Simulation summary

bare Ta(110), surface Ta atom (bonded to H and 10 Ta, and to 2 C of the adsorbate; 0.1 Å above the adsorbate-free surface's top heavy atom; one of 2 alike) beside reacted GaEt3 (split into C2H5Ga (on Ta), C2H5 (on Ta), C2H4 (on Ta) and H (on Ta)), coverage 0.81 per nm² | PBEsol ΔSCF on r2SCAN+rVV10 geometries (remark: its lab check passed, but had no case like this; other products may be lower) | E<sub>B</sub>(Ta 4f7/2) (E<sub>F</sub> = 0, calibrated to one experimental line) 22.00 eV | Ta 4f7/2 CLS relative to the substrate component 0.43 eV